Simulation summary

Formula & Space group & Theory & r²SCAN bandgap excluding SOC [eV] \\
\hline
BaLaCuTeSe2 & Cmcm & DFT (r2SCAN) & 1.27 \\
Bi$_4$GeSe$_7$ & P$\bar{3}$m1 & DFT (r2SCAN) & 0.68 \\
CsKSb2O4 & C2 & DFT (r2SCAN) & 2.72 \\
AcSbS$_3$ & P2$_1$/m & DFT (r2SCAN) & 2.14 \\
Pd$_3$(AsO$_4$)$_2$ & P$\bar{1}$ & DFT (r2SCAN) & 0.99 \\
KLiCu$_2$Se$_2$ & P$\bar{3}$m1 & DFT (r2SCAN) & 0.80 \\
HfTi$_2$Ni$_4$Sb$_4$ & I$\bar{4}$2m & DFT (r2SCAN) & 0.80 \\
Na2H2P2O6·6H2O & C2/c & DFT (r2SCAN) & 5.80 \\